DFT results

| compound | symmetry | system | method | remark | result |
|---|---|---|---|---|---|
| clean (0001) surface of AlN with aluminum adatoms in a 2×2 pattern | - | reaction SiH4(g) → SiH3* + H* (dissociative adsorption; SiH3 goes to the Al adatom and H to the Al rest atom) at an adatom and the nearest rest atom (bare Al and bare Al), 1.00 nm² cell | r2SCAN+rVV10 | - | ZPE contribution to the adsorption energy of the intact reactant 0.04 eV |
| BaPd2As2 | I4/mmm | r2SCAN structure | PBEsol + Boltzmann transport with a constant relaxation time | the same calculation in r2SCAN missed its lab check on Hall coefficients for a constant mean free path; a component's sign depends on the scattering that is assumed; so anisotropic that a polycrystal's value can lie far from the mean | ordinary RH (B ∥ a, B → 0, 295 K) 2.43 ×10⁻¹⁰ m³/C; ordinary weak-field Hall coefficient at 295 K with the field along the c axis (negative for electron-like carriers) 3.18 ×10⁻¹⁰ m³/C; ordinary Hall effect (OHE) coefficient averaged over orientations at 295 K (weak field, negative for electrons) 2.68 ×10⁻¹⁰ m³/C |
| XeF2 adsorbed on W(110)-(2×1)-O with 0.5 ML O in threefold hollows | - | coverage 0.88 per nm², reacted: split into Xe (unbound) and 2 × F (on W), 2 Xe-F bonds opened | r2SCAN+rVV10 | - | total Bader charge on the initial adsorbate atoms -1.42 e; change in surface work function due to the adsorbate 0.01 eV |
| In-Zn-O in the amorphous phase (In:Zn at. ratio 1:3) | - | O atom (bonded to 1 In and 3 Zn at 1.97 to 2.16 Å) (the lower in coupling of 2 such), defect-free, quenched sample 3 | DFT-r2SCAN | such values missed their lab check; a learned potential made the glass | ¹⁷O quadrupole coupling constant (C_Q) -2.41 MHz; η (EFG) 0.62 |
| diamond cubic silicon | Fd-3m, No. 227 | pair made of an interstitial Fe atom and a substitutional Zn dopant, net spin 4 μB at charge 0 and 3 μB at charge -1 | DD-r2SCAN | such values missed their lab check | photon energy of vertical emission on electron capture at charge 0, if radiative 0.35 eV; E_opt (vertical), electron photoionization to the conduction band from charge -1 0.52 eV; vertical photoluminescence energy for hole capture at charge -1 0.63 eV; vertical hole photoionization energy of the defect in charge state 0 0.80 eV |
| amorphous InGaZnO4 (a-InGaZnO4) | - | O atom (of those within 4 Å) whose 1s level changes most at an O vacancy holding one H (charge +1) | HSE06 ΔSCF on r2SCAN geometries | not checked against measurements; a learned potential made the glass; some sites aren't minima in HSE06; some sites include a lasting rearrangement of the glass | 1σ of the O 1s CLS (N = 48 sites) 0.39 eV |
| [YF3(H2O)4](aq) + H2O ⇌ [YF3(OH)(H2O)4]⁻(aq) + H⁺(aq) | - | - | ωB97M-V/SMD//B3LYP-D4 with 12 explicit outer waters | this method missed its lab check; the method's mean absolute error on like measurements is 1.6 log units | acidity constant pK_a at 25 °C 10.7; standard Gibbs energy of reaction (ΔrG°) at 25 °C 60.9 kJ mol⁻¹ |
| RuAl | Pm-3m | step along [1-10] on the (110) surface, unreconstructed, one layer high, from the vicinal (5 5 -1) surface with terraces 14.9 Å wide, lowest-energy edge termination in PBEsol at midway chemical potentials, whose least coordinated atom is Al with 7 neighbours, with 0.5 more Al atoms per period than the crystal and its terraces would have | r2SCAN+rVV10 on rescaled PBEsol geometries | this method missed its lab check; not converged with the slab's thickness or the k-mesh | step-edge formation energy per repeat (Δμ at the centre of the window between the elemental limits) 220 meV; step energy per unit length at chemical potentials midway between the pure-element limits 52.2 meV/Å; formation energy per step period at the chemical potential of elemental ruthenium 570 meV; formation energy per step period at the chemical potential of elemental aluminum -130 meV |